When ScY2InO6 (R3) is calculated with MACE-MPA-0 (machine-learned potential), the V/N is 13.7 Å³/atom. When GeBi2Se2Te2 (Imm2) is calculated with DFT-PBEsol, the V/N is 31.0 Å³/atom.